EtSH adsorbed on TiN(111), with a full layer of F in the places of the next N, adsorbed as the whole molecule, 1.08 per square nanometre by r2SCAN+rVV10 (remark: an idealized termination) => total Bader charge summed over the adsorbate atoms, net of nuclear charge 0.02 e, work function change upon adsorption 0.19 eV